Q: What does DFT (r2SCAN) give for the SrCuSbOSe₂ (100) surface in P2₁/m (top layer Se, then Sb)?
A: The outer atoms move out from slab middle (Se) is -0.07 Å.

Q: What does r2SCAN+rVV10 give for a (101)-oriented surface of strontium bismuth oxide Sr₄Bi₂O in I4/mmm (top layer a half-occupied layer of SrO, then Sr)?
A: The outer atoms move out from slab middle (Sr) is 0.00 Å and the outer atoms move out from slab middle (O) is -0.25 Å.

Task: estimate the r2SCAN+U result for a (100)-oriented surface of niobium molybdenum oxide Nb₉MoO₂₅ in C2 (top layer a half-occupied layer of O, then NbO).
Answer: outer atoms move out from slab middle (O) -0.27 Å

Task: estimate the r2SCAN+rVV10 result for the simple cubic Po (100) surface (top layer Po, then Po).
Answer: outer atoms move out from slab middle (Po) -0.09 Å

Q: What does DFT (r2SCAN) give for a (0001)-oriented surface of scandium tin silicide Sc₅Sn₃Si in P6₃/mcm (top layer a half-occupied layer of Sc₂Si, then Sc₃Sn₃)?
A: The outer atoms move out from slab middle (Sc) is -0.13 Å and the outer atoms move out from slab middle (Si) is -0.37 Å.

Task: estimate the DFT (r2SCAN) result for the Sc₄AsS₂ (130) surface in Cmcm (top layer ScAs, then 2 Sc).
Answer: outer atoms move out from slab middle (As) 0.06 Å and outer atoms move out from slab middle (Sc) -0.24 Å

Task: estimate the DFT (r2SCAN) result for the intermetallic TmNiGa₂ (001) surface in Cmcm (top layer Ga, then TmNi).
Answer: outer atoms move out from slab middle (Ga) -0.12 Å

Task: estimate the r2SCAN+rVV10 result for a (110)-oriented surface of barium bismuth oxide Ba₄Bi₂O in I4mm (top layer a half-occupied layer of Ba, then Ba₂Bi₂O).
Answer: outer atoms move out from slab middle (Ba) -0.23 Å

Q: What does DFT (r2SCAN) give for the Ag₂SO₃ (001) surface in P2₁/c (top layer O, then Ag)?
A: The outer atoms move out from slab middle (O) is 0.13 Å.

Q: What does DFT (r2SCAN) give for the (110) surface of cubic YOF in F-43m (ending in YOF over YOF)?
A: The outer atoms move out from slab middle (Y) is -0.19 Å, the outer atoms move out from slab middle (O) is -0.20 Å and the outer atoms move out from slab middle (F) is 0.24 Å.

Task: estimate the DFT (r2SCAN) result for a (010)-oriented surface of laffittite (AgHgAsS₃) (top layer S, then Hg).
Answer: outer atoms move out from slab middle (S) 0.03 Å

Q: What does r2SCAN+U give for a (102̄)-oriented surface of lead chromium fluoride Pb₂CrF₇ in P2₁/c (top layer F, then F, F and F)?
A: The outer atoms move out from slab middle (F) is -0.34 Å.

Q: What does DFT (r2SCAN) give for a (001)-oriented surface of barium copper thorium sulfide Ba₂Cu₂ThS₅ in C2/m (top layer a half-occupied layer of S, then BaS)?
A: The outer atoms move out from slab middle (S) is -0.07 Å.

Q: What does r2SCAN+rVV10 give for the (1-10) surface of Nb2Se9 in P-1 (ending in Se over Se and Se)?
A: The outer atoms move out from slab middle (Se) is 0.01 Å.

Q: What does DFT (r2SCAN) give for the intermetallic MnGa₃ (001) surface in P4₂/mnm (top layer a half-occupied layer of Ga, then a half-occupied layer of Ga and MnGa)?
A: The outer atoms move out from slab middle (Ga) is -0.88 Å.

Task: estimate the DFT (r2SCAN) result for the LaGeS₃ (102̄) surface in P2₁/c (top layer S, then La).
Answer: outer atoms move out from slab middle (S) -0.02 Å

Task: estimate the DFT (r2SCAN) result for the tetragonal Ba₂YCu₃O₆ (103) surface in P4/mmm (top layer O, then O and O).
Answer: outer atoms move out from slab middle (O) -0.56 Å

Task: estimate the DFT (r2SCAN) result for the Sb₆O₇(SO₄)₂ (100) surface in Ccc2 (top layer O, then O, S, SbO, O, O, O, Sb, Sb and O).
Answer: outer atoms move out from slab middle (O) -0.42 Å

Q: What does DFT (r2SCAN) give for the (100) surface of Rb7Au5O2 in Immm (ending in Rb7Au5O2 over Rb7Au5O2)?
A: The outer atoms move out from slab middle (O) is 0.00 Å.

Task: estimate the r2SCAN+rVV10 result for a (001)-oriented surface of strontium calcium lanthanum telluride SrCa₂LaTe₄ in P2/m (top layer a half-occupied layer of SrCa, then 2 Te).
Answer: outer atoms move out from slab middle (Sr) -0.13 Å and outer atoms move out from slab middle (Ca) -0.39 Å

Task: estimate the DFT (r2SCAN) result for the Ba₃P₃N₇ (001) surface in P2/c (top layer Ba, then PN).
Answer: outer atoms move out from slab middle (Ba) -0.12 Å

Q: What does DFT (r2SCAN) give for a (310)-oriented surface of hafnium zirconium nitride Hf₄ZrN₅ in I4/m (top layer Hf₄ZrN₅, then Hf₄ZrN₅)?
A: The outer atoms move out from slab middle (N) is 0.08 Å, the outer atoms move out from slab middle (Hf) is -0.13 Å and the outer atoms move out from slab middle (Zr) is -0.11 Å.

Task: estimate the DFT (r2SCAN) result for the (101) surface of NbIr in P4/mmm (ending in NbIr over NbIr).
Answer: outer atoms move out from slab middle (Nb) 0.10 Å and outer atoms move out from slab middle (Ir) -0.16 Å

Task: estimate the r2SCAN+U result for the MnSe₂O₅ (110) surface in C2/c (top layer Se, then O).
Answer: outer atoms move out from slab middle (Se) -0.23 Å

Task: estimate the DFT (r2SCAN) result for a (101̄1)-oriented surface of copper magnesium iron oxide Cu₃MgFe₂O₈ in R3̄m (top layer a half-occupied layer of Cu, then Fe).
Answer: outer atoms move out from slab middle (Cu) -0.27 Å

Q: What does DFT (r2SCAN) give for the hexagonal SmH₃ (0001) surface in P3̄c1 (top layer 3 H, then H)?
A: The outer atoms move out from slab middle (H) is -0.02 Å.

Q: What does DFT (r2SCAN) give for the monoclinic InNbO₄ (111̄) surface (top layer O, then O and O)?
A: The outer atoms move out from slab middle (O) is -0.07 Å.

Q: What does r2SCAN+rVV10 give for a (100)-oriented surface of scandium telluride Sc₅Te₄ in I4/m (top layer Te, then Sc)?
A: The outer atoms move out from slab middle (Te) is 0.05 Å.

Task: estimate the DFT (r2SCAN) result for the Zr₅GeSb₃ (101̄0) surface in P6₃/mcm (top layer Sb, then Zr).
Answer: outer atoms move out from slab middle (Sb) 0.09 Å

Task: estimate the DFT (r2SCAN) result for the Na₂ZnB₆O₁₁ (100) surface in C2/c (top layer a half-occupied layer of ZnO, then O).
Answer: outer atoms move out from slab middle (Zn) -0.02 Å and outer atoms move out from slab middle (O) 0.17 Å

Task: estimate the DFT (r2SCAN) result for the intermetallic ScRh₄In₃ (100) surface in I4/mmm (top layer ScRh₄In₃, then ScRh₄In₃).
Answer: outer atoms move out from slab middle (Rh) -0.16 Å and outer atoms move out from slab middle (Sc) -0.03 Å

Q: What does DFT (r2SCAN) give for the antiperovskite Y₃SnC (111) surface (top layer a half-occupied layer of C, then Y₃Sn)?
A: The outer atoms move out from slab middle (C) is -0.38 Å.